{"formula": "CrNiPd2", "sg": "P4/mmm, tetragonal", "xc": "r2SCAN", "colour CIELAB (L*)": 80, "colour CIELAB (a*)": 1, "colour CIELAB (b*)": 2, "colour CIELAB (C*)": 3}
{"formula": "LaY4", "sg": "I4/m, tetragonal", "xc": "r2SCAN", "colour CIELAB (L*)": 80, "colour CIELAB (a*)": -2, "colour CIELAB (b*)": 3, "colour CIELAB (C*)": 3}
{"formula": "VNi2Pt2", "sg": "C2/m, monoclinic", "xc": "r2SCAN", "colour CIELAB (L*)": 86, "colour CIELAB (a*)": 1, "colour CIELAB (b*)": -2, "colour CIELAB (C*)": 2}
{"formula": "BaRhAgSn2", "sg": "I-4m2, tetragonal", "xc": "r2SCAN", "colour CIELAB (L*)": 68, "colour CIELAB (a*)": 0.00, "colour CIELAB (b*)": -4, "colour CIELAB (C*)": 4}
{"formula": "HfTi4Ni", "sg": "P4/mmm, tetragonal", "xc": "r2SCAN", "colour CIELAB (L*)": 79, "colour CIELAB (a*)": 3, "colour CIELAB (b*)": 9, "colour CIELAB (C*)": 9}
{"formula": "BaSnSb", "sg": "P-6m2, hexagonal", "xc": "r²SCAN+rVV10", "colour CIELAB (L*)": 71, "colour CIELAB (a*)": -1, "colour CIELAB (b*)": -4, "colour CIELAB (C*)": 4}
{"formula": "BaMgCuAs2", "sg": "I-4m2, tetragonal", "xc": "r2SCAN", "colour CIELAB (L*)": 61, "colour CIELAB (a*)": 2, "colour CIELAB (b*)": -2, "colour CIELAB (C*)": 3}
{"formula": "Mg6Pd2Ag", "sg": "P-3m1, trigonal", "xc": "r2SCAN", "colour CIELAB (L*)": 84, "colour CIELAB (a*)": -5, "colour CIELAB (b*)": -4, "colour CIELAB (C*)": 7}